We ran r²SCAN+D3(BJ) on NbMoS2Se2 (#187) and found that its density of states within about 0.4 eV of the Fermi energy is 0.467 states/eV per atom.